First-principles data

Compound; Symmetry; Method; r2SCAN superconducting transition temperature from isotropic Eliashberg theory [K]
Sc₃BN; I4mm; isotropic Eliashberg theory in r2SCAN; 6.7